Computed values

Calculations on cubic CsRbLiCdF6 [F-43m, No. 216] with PBEsol (remark: doubtful: the cell and its end members may not have kept one structure) yield an enthalpy of mixing ΔH_mix from the Fm-3m end members Rb2LiCdF6 and Cs2LiCdF6 of 3.397 meV per atom.